First-principles data

With r²SCAN+rVV10 on r²SCAN geometries, we obtain for cleavage fracture along a (111) sheet of N_i defects in silicon (Si) in Fd-3m (N coverage 1.95 atoms nm⁻² or 1 per 4 primitive 1×1 cells, no net cell charge, cleavage through a 2.36 Å interlayer gap) (remark: not checked against measurements; may depend on the slab's thickness; less certain, as the guest may lift the face's reconstruction) a change in relaxed cleavage energy per nitrogen atom (energy of segregation from the crystal to the cleaved surface, negative means embrittlement) of -2.14 eV and a relative change in relaxed cleavage energy compared with the pristine crystal of -20.3 %.